DFT results

When CrPSSe3 (C2/m) is calculated with r²SCAN+rVV10, the rms displacement of Cr along the a axis at 298 K is 0.080 Å, the square root of the b-axis mean-square displacement of Cr at 298 K is 0.091 Å, the √⟨u_c²⟩ of Cr at 298 K is 0.111 Å, the rms displacement of P along the a axis at 298 K is 0.080 Å, the square root of the b-axis mean-square displacement of P at 298 K is 0.099 Å and the √⟨u_c²⟩ of P at 298 K is 0.109 Å.

When N3Sr2V (C2/c) is calculated with DFT (r2SCAN), the rms displacement of N along the a axis at 298 K is 0.108 Å, the square root of the b-axis mean-square displacement of N at 298 K is 0.104 Å and the √⟨u_c²⟩ of N at 298 K is 0.084 Å.

When AlBiO6Te (P312) is calculated with DFT (r2SCAN), the √⟨u_c²⟩ of Bi at 298 K is 0.073 Å, the u_rms,⊥c(Bi, 298 K) is 0.077 Å, the √⟨u_c²⟩ of Al at 298 K is 0.076 Å, the u_rms,⊥c(Al, 298 K) is 0.061 Å, the √⟨u_c²⟩ of Te at 298 K is 0.063 Å and the u_rms,⊥c(Te, 298 K) is 0.053 Å.

We ran DFT (r2SCAN) on AlLaO4Sr (I4mm) and found that its √⟨u_c²⟩ of O at 298 K is 0.075 Å and its u_rms,⊥c(O, 298 K) is 0.077 Å.

We ran DFT (r2SCAN) on Ca3Ge4Pd4 (Immm) and found that its rms displacement of Ca along the a axis at 298 K is 0.103 Å, its square root of the b-axis mean-square displacement of Ca at 298 K is 0.109 Å, its √⟨u_c²⟩ of Ca at 298 K is 0.106 Å, its rms displacement of Pd along the a axis at 298 K is 0.112 Å, its square root of the b-axis mean-square displacement of Pd at 298 K is 0.095 Å and its √⟨u_c²⟩ of Pd at 298 K is 0.095 Å.

When IrN2 (P21/c) is calculated with DFT (r2SCAN), the rms displacement of Ir along the a axis at 298 K is 0.037 Å, the square root of the b-axis mean-square displacement of Ir at 298 K is 0.035 Å, the √⟨u_c²⟩ of Ir at 298 K is 0.036 Å, the rms displacement of N along the a axis at 298 K is 0.051 Å, the square root of the b-axis mean-square displacement of N at 298 K is 0.050 Å and the √⟨u_c²⟩ of N at 298 K is 0.050 Å.

When AlB3Ba3O9 (R-3) is calculated with DFT (r2SCAN), the √⟨u_c²⟩ of O at 298 K is 0.081 Å and the u_rms,⊥c(O, 298 K) is 0.088 Å.

We ran r²SCAN+rVV10 on AgLaSe3Sn (P21/m) and found that its rms displacement of Ag along the a axis at 298 K is 0.165 Å, its square root of the b-axis mean-square displacement of Ag at 298 K is 0.143 Å, its √⟨u_c²⟩ of Ag at 298 K is 0.123 Å, its rms displacement of La along the a axis at 298 K is 0.102 Å, its square root of the b-axis mean-square displacement of La at 298 K is 0.083 Å and its √⟨u_c²⟩ of La at 298 K is 0.102 Å.

We ran DFT (r2SCAN) on CuMnS4Sb (Imma) and found that its rms displacement of Sb along the a axis at 298 K is 0.100 Å, its square root of the b-axis mean-square displacement of Sb at 298 K is 0.085 Å, its √⟨u_c²⟩ of Sb at 298 K is 0.095 Å, its rms displacement of S along the a axis at 298 K is 0.098 Å, its square root of the b-axis mean-square displacement of S at 298 K is 0.097 Å and its √⟨u_c²⟩ of S at 298 K is 0.100 Å.

We ran DFT (r2SCAN) on AgIrO6Te (P-31c) and found that its √⟨u_c²⟩ of O at 298 K is 0.106 Å and its u_rms,⊥c(O, 298 K) is 0.093 Å.

When Ba3IrLaO6 (R-3c) is calculated with DFT (r2SCAN), the √⟨u_c²⟩ of Ba at 298 K is 0.082 Å, the u_rms,⊥c(Ba, 298 K) is 0.082 Å, the √⟨u_c²⟩ of La at 298 K is 0.064 Å, the u_rms,⊥c(La, 298 K) is 0.076 Å, the √⟨u_c²⟩ of Ir at 298 K is 0.057 Å and the u_rms,⊥c(Ir, 298 K) is 0.064 Å.

We ran DFT (r2SCAN) on B2O6SrTi (R-3) and found that its √⟨u_c²⟩ of Sr at 298 K is 0.087 Å, its u_rms,⊥c(Sr, 298 K) is 0.097 Å, its √⟨u_c²⟩ of Ti at 298 K is 0.081 Å, its u_rms,⊥c(Ti, 298 K) is 0.064 Å, its √⟨u_c²⟩ of B at 298 K is 0.085 Å and its u_rms,⊥c(B, 298 K) is 0.071 Å.

When Mn2Zr (P63/mmc) is calculated with DFT (r2SCAN), the √⟨u_c²⟩ of Zr at 298 K is 0.067 Å, the u_rms,⊥c(Zr, 298 K) is 0.068 Å, the √⟨u_c²⟩ of Mn at 298 K is 0.078 Å and the u_rms,⊥c(Mn, 298 K) is 0.069 Å.

When Ba2Ca2OSb2 (I4/mmm) is calculated with r²SCAN+rVV10, the √⟨u_c²⟩ of Ba at 298 K is 0.109 Å, the u_rms,⊥c(Ba, 298 K) is 0.097 Å, the √⟨u_c²⟩ of Ca at 298 K is 0.099 Å, the u_rms,⊥c(Ca, 298 K) is 0.097 Å, the √⟨u_c²⟩ of Sb at 298 K is 0.095 Å and the u_rms,⊥c(Sb, 298 K) is 0.091 Å.

We ran DFT (r2SCAN) on BaYSi4N7 (P63mc) and found that its √⟨u_c²⟩ of Ba at 298 K is 0.067 Å, its u_rms,⊥c(Ba, 298 K) is 0.069 Å, its √⟨u_c²⟩ of Y at 298 K is 0.056 Å, its u_rms,⊥c(Y, 298 K) is 0.058 Å, its √⟨u_c²⟩ of Si at 298 K is 0.053 Å and its u_rms,⊥c(Si, 298 K) is 0.054 Å.

When ZnCrIrO6 (P42nm) is calculated with DFT (r2SCAN), the √⟨u_c²⟩ of Zn at 298 K is 0.063 Å, the u_rms,⊥c(Zn, 298 K) is 0.079 Å, the √⟨u_c²⟩ of Cr at 298 K is 0.058 Å, the u_rms,⊥c(Cr, 298 K) is 0.063 Å, the √⟨u_c²⟩ of Ir at 298 K is 0.049 Å and the u_rms,⊥c(Ir, 298 K) is 0.052 Å.

We ran r²SCAN+rVV10 on Rb6AuI3Br2 (C2/m) and found that its rms displacement of I along the a axis at 298 K is 0.185 Å, its square root of the b-axis mean-square displacement of I at 298 K is 0.186 Å, its √⟨u_c²⟩ of I at 298 K is 0.185 Å, its rms displacement of Br along the a axis at 298 K is 0.182 Å, its square root of the b-axis mean-square displacement of Br at 298 K is 0.180 Å and its √⟨u_c²⟩ of Br at 298 K is 0.183 Å.

We ran DFT (r2SCAN) on I6O18TiTl2 (R-3) and found that its √⟨u_c²⟩ of O at 298 K is 0.135 Å and its u_rms,⊥c(O, 298 K) is 0.135 Å.

When F6K2Ti (P-3m1) is calculated with DFT (r2SCAN), the √⟨u_c²⟩ of K at 298 K is 0.151 Å, the u_rms,⊥c(K, 298 K) is 0.133 Å, the √⟨u_c²⟩ of Ti at 298 K is 0.115 Å, the u_rms,⊥c(Ti, 298 K) is 0.099 Å, the √⟨u_c²⟩ of F at 298 K is 0.154 Å and the u_rms,⊥c(F, 298 K) is 0.145 Å.

When C2CdK2O6 (R-3m) is calculated with DFT (r2SCAN), the √⟨u_c²⟩ of K at 298 K is 0.157 Å, the u_rms,⊥c(K, 298 K) is 0.115 Å, the √⟨u_c²⟩ of Cd at 298 K is 0.117 Å, the u_rms,⊥c(Cd, 298 K) is 0.096 Å, the √⟨u_c²⟩ of C at 298 K is 0.110 Å and the u_rms,⊥c(C, 298 K) is 0.099 Å.

We ran DFT (r2SCAN) on BaCaGe (Pnma) and found that its rms displacement of Ge along the a axis at 298 K is 0.111 Å, its square root of the b-axis mean-square displacement of Ge at 298 K is 0.109 Å and its √⟨u_c²⟩ of Ge at 298 K is 0.112 Å.

We ran DFT (r2SCAN) on 6H-perovskite Ba3Ir2O9Ti and found that its √⟨u_c²⟩ of Ba at 298 K is 0.086 Å, its u_rms,⊥c(Ba, 298 K) is 0.078 Å, its √⟨u_c²⟩ of Ti at 298 K is 0.064 Å, its u_rms,⊥c(Ti, 298 K) is 0.066 Å, its √⟨u_c²⟩ of Ir at 298 K is 0.052 Å and its u_rms,⊥c(Ir, 298 K) is 0.054 Å.

When triple perovskite Ba3CoNb2O9 is calculated with r²SCAN+U, the √⟨u_c²⟩ of Ba at 298 K is 0.077 Å, the u_rms,⊥c(Ba, 298 K) is 0.078 Å, the √⟨u_c²⟩ of Co at 298 K is 0.071 Å, the u_rms,⊥c(Co, 298 K) is 0.067 Å, the √⟨u_c²⟩ of Nb at 298 K is 0.055 Å and the u_rms,⊥c(Nb, 298 K) is 0.058 Å.

We ran DFT (r2SCAN) on CaSc2O4 (Cmcm) and found that its rms displacement of Ca along the a axis at 298 K is 0.066 Å, its square root of the b-axis mean-square displacement of Ca at 298 K is 0.074 Å, its √⟨u_c²⟩ of Ca at 298 K is 0.091 Å, its rms displacement of Sc along the a axis at 298 K is 0.064 Å, its square root of the b-axis mean-square displacement of Sc at 298 K is 0.062 Å and its √⟨u_c²⟩ of Sc at 298 K is 0.064 Å.